{"compound": "NaSO2Br", "space_group": "P2_1/m", "system": "neutral sulfur-on-bromine antisite defect (S_Br), 30-atom simulation cell, with respect to the elemental phases", "method": "DFT (LDA)", "remark": "doubtful: it includes the strain energy of another functional's geometry", "defect formation energy [eV]": 2.17}
{"compound": "ordered Sn0.5Ge0.5Se2", "system": "antimony incorporated on the tin sublattice (Sb_Sn) in a sheet, 1 in every 4 substituted", "method": "DFT-PBEsol", "remark": "doubtful", "work function [eV]": 5.49}
{"compound": "Ca2Pt3AlGe4", "space_group": "P-4m2", "system": "neutral platinum-on-germanium antisite defect (Pt_Ge) (site 3 of 3), 30-atom simulation cell, with respect to the elemental phases", "method": "r²SCAN+SOC", "remark": "doubtful: it includes the strain energy of another functional's geometry", "defect formation energy [eV]": 0.17}
{"compound": "scandium tribromide", "system": "selenium incorporated on the bromine sublattice (Se_Br) in a sheet, with 4.17% selenium", "method": "DFT (LDA)", "net spin moment of the cell [μB]": 1, "largest spin moment on one atom [μB]": 0.346}
{"compound": "Zr3RhGa5", "space_group": "P-62m", "method": "r²SCAN+SOC", "remark": "doubtful: it includes the strain energy of another functional's geometry", "energy of formation [eV/atom]": -0.75}
{"compound": "La5Ta2O12", "space_group": "C2/m", "method": "MACE-MPA-0 (machine-learned potential)", "shear modulus (Hill average) [GPa]": 47.35, "Young's modulus (Hill average) [GPa]": 125.8, "highest zone-centre vibration of the computed cell [cm⁻¹]": 622.9, "Poisson's ratio (Hill average)": 0.328, "longitudinal speed of sound in a polycrystal [km/s]": 5.169, "transverse speed of sound in a polycrystal [km/s]": 2.615}
{"compound": "TiAuZnGa", "space_group": "Pmmm", "system": "copper incorporated on the zinc sublattice (Cu_Zn), 1 in every 8 substituted", "method": "r²SCAN+SOC", "density of states within about 0.4 eV of the Fermi level [states/eV per atom]": 0.577}
{"compound": "TiSn2PtS8", "space_group": "P2/m", "system": "neutral sulfur-on-tin antisite defect (S_Sn) (site 1 of 2), 24-atom simulation cell, with respect to the elemental phases", "method": "DFT-r2SCAN", "remark": "doubtful: it includes the strain energy of another functional's geometry", "defect formation energy [eV]": 3.25}
{"compound": "copper(II) aluminate spinel", "system": "chlorine incorporated on the oxygen sublattice (Cl_O), 1 in every 16 substituted", "method": "DFT-PBEsol", "lattice constant a [Å]": 8.180, "mean distance from the doped site to its 4 nearest neighbours [Å]": 2.345, "change in volume per atom [%]": 3.691}
{"compound": "Mo5CuAl2", "space_group": "P-4m2", "system": "neutral Al-on-Mo antisite (next to 4 Al, 2 Cu and 8 Mo), 32-atom cell", "method": "DFT-PBEsol", "density of states within about 0.4 eV of the Fermi level [states/eV per atom]": 0.608}
{"compound": "Ta2Rh2In", "system": "slab model of the (001) surface, ~8 Å thick, indexed on the ordered crystal's axes", "method": "rVV10", "work function [eV]": 4.84}
{"compound": "RhCo3", "space_group": "Pm-3m", "method": "DFT-r2SCAN", "density of states within about 0.4 eV of the Fermi level [states/eV per atom]": 0.801, "spin polarisation near the Fermi level [%]": -61.48, "largest spin moment on one atom [μB]": 2.091}
{"compound": "GeSiCSn", "space_group": "Cm", "system": "gallium incorporated on the silicon sublattice (Ga_Si) (site 3 of 3), with 8.33% gallium", "method": "DFT-r2SCAN", "density of states within about 0.4 eV of the Fermi level [states/eV per atom]": 0.092}
{"compound": "MgCd7Te8", "space_group": "R3m", "system": "Se substituting for Te (site 2 of 8), 1 in 24", "method": "r²SCAN+rVV10+SOC", "remark": "doubtful: it includes the strain energy of another functional's geometry", "substitution energy [eV]": -0.35}
{"compound": "corundum-type titanium sesquioxide", "space_group": "R-3c", "system": "magnesium incorporated on the titanium sublattice (Mg_Ti), 1 in every 16 substituted", "method": "DFT-r2SCAN", "lattice constant a [Å]": 5.083, "lattice constant c [Å]": 13.79, "mean distance from the doped site to its 6 nearest neighbours [Å]": 2.075, "change in volume per atom [%]": -0.297}
{"compound": "BaCdOS", "system": "slab model of the (11-20) surface, about 8 Å thick, orientation given in the ordered crystal's axes, with calcium in place of the outermost barium", "method": "DFT-r2SCAN", "electron affinity [eV]": 2.95}
{"compound": "Sc4PtCu2Ga(10-10) surface", "space_group": "R-3m", "system": "6.6 Å thick layer", "method": "rev-vdW-DF2", "density of states within about 0.2 eV of the Fermi level [states/eV per atom]": 0.763}
{"compound": "potassium zirconium fluoride(010) surface", "space_group": "C2/c", "system": "11.4 Å thick layer", "method": "DFT-r2SCAN", "surface energy [J/m2]": 0.35}
{"compound": "SrAuAg(110) surface", "space_group": "Pnma", "system": "6.0 Å thick layer", "method": "DFT-HSE06", "calculated band gap [eV]": 0.00}
{"compound": "CsSnS3(110) surface", "space_group": "P-1", "system": "10.8 Å thick layer", "method": "HISS", "ionization energy [eV]": 6.27}
{"compound": "K2HgCl4(010) surface", "space_group": "C2/m", "system": "6.2 Å thick layer", "method": "DFT-HSE06", "calculated band gap [eV]": 3.44}
{"compound": "LaPt2Ge", "space_group": "Pnma", "method": "optPBE-vdW", "remark": "doubtful: it includes the strain energy of another functional's geometry", "energy of formation [eV/atom]": -0.99}
{"compound": "Mn11Si5", "space_group": "Pm-3m", "system": "neutral silicon-on-manganese antisite defect (Si_Mn) (next to 3 Mn and 5 Si), Si-rich environment, 32 atoms per supercell", "method": "MACE-MPA-0 (machine-learned potential)", "defect formation energy [eV]": 0.43}
{"compound": "Mg2AuZn3", "space_group": "Fmmm", "system": "neutral gold-on-magnesium antisite defect (Au_Mg) (next to 2 Au, 2 Mg and 10 Zn), 36-atom simulation cell, with respect to the elemental phases", "method": "DFT-PBEsol", "remark": "doubtful", "defect formation energy [eV]": 0.19}